Calculated properties

| Crystal | System | Theory | Remark | Result |
|---|---|---|---|---|
| bare Ag(111) | ordered monolayer of the carboxylic acid C7HF5O2 (R-COOH → RCOO* + ½ H2, R = pentafluorophenyl) | optB88-vdW on rev-vdW-DF2 geometries | this kind of calculation missed its lab check | optimal packing density among 2.78, 3.47 and 3.97 (lowest energy per molecule) 3.97 molecules/nm² |
| amorphous Ga-Zn oxide (Ga:Zn = 1:2) | O atom (bonded to 4 Zn; 3.97 Å from the defect) at an O vacancy (charge 0; the missing O was bonded to 4 Zn; nearest metals Zn at 1.7 Å, Zn at 1.8 Å, Zn at 2.0 Å, Zn at 3.1 Å and Zn at 3.3 Å) | r²SCAN | not checked against measurements; a learned potential made the glass; with the core hole its sign may differ | initial-state ΔBE(O 1s) vs. the O mean in the defect-free film 0.14 eV; initial-state chemical shift of the O 1s XPS binding energy from the same atom's defect-free value -0.02 eV |
| product complex (PC) for the abstraction RhF₆(g) + GeH₃(g) → RhF₅(g) + GeH₃F(g) | spin triplet | ωB97X-D3(BJ) | - | S − S(separated reactants) at 298 K and 1 bar -133.5 J/(mol K); sum of Hirshfeld atomic charges Σq over the fragment from reactant 1 -0.38 e; spin density summed over the first reactant's atoms 2.00 |
| SiH2I adsorbed on Ru/Si-terminated CsCl-type RuSi(110) precovered with 3.1 PF3 per nm² | cell cross-section 0.97 nm^2 | RPBE//rev-vdW-DF2 | the same calculation in rev-vdW-DF2 missed its lab check on clean surfaces | E_f [SiH₄(g)/HI(g)/H₂(g) reference] -0.84 eV; ΔE_ads relative to the clean surface (positive = weaker adsorption) 0.58 eV |
| Sb replacing Si at the metastable coincidence-site interface between tetragonal MoSi₂(110) and α-quartz SiO₂(0001) with O termination | most energetically favourable site, 1 impurity atom per 1.59 nm², cell matching 9:7, misorientation 19°, strain on SiO₂ 4.4%/4% | r²SCAN | an idealized interface, with no sites tried inside the SiO2; the partner has distorted; the clean interface may be only metastable; the host has moments that may be an artifact | shortest Sb-Si distance from the solute 2.67 Å; shortest Sb-Mo distance from the solute 2.77 Å; shortest Sb-O distance from the solute 3.13 Å; net Bader charge of the Sb solute -0.05 e; atomic volume of the Sb solute (Voronoi) 21.7 Å^3 |
| β-Si₃N₄ | P–Ti complex (P_Si–Ti_Si), charge -2, spin 1/2, about C1 symmetry, nucleus: Si with 4 N at 1.69 to 1.76 Å, 3.02 Å from the atom with the most spin | DD-PBE0 on HSE06 geometries | the isotropic part lacks core polarization | A_iso(²⁹Si) -15.7 MHz; anisotropic ²⁹Si hyperfine constant b (A∥ = a + 2b) -0.71 MHz |
| reactant complex (RC) for the ligand-exchange reaction ZrH₂F₂ + AlH₃ → ZrH₃F + AlH₂F in the gas phase | singlet spin state | PW6B95-D3(BJ)//ωB97X-D3(BJ) | not checked against measurements | enthalpy relative to the separated reactants at 298 K -169.9 kJ mol⁻¹ |
| zinc blende InP | H interstitial (Hᵢ), charge 0, spin 1/2, about C3v symmetry, nucleus: H with 1 P at 1.46 Å, part of the defect, 4.48 Å from the atom with the most spin | HSE | this charge is never the stable one | ¹H Fermi contact coupling 232 MHz; electron–nuclear dipolar coupling A_dip of ¹H (A∥ = A_iso + 2A_dip) 0.56 MHz; spin density integrated over the atom's Voronoi cell 0.115 electrons; site-projected net spin of s character (PAW sphere) 0.059 electrons; local p-channel spin population (PAW-sphere projection) -0.001 electrons |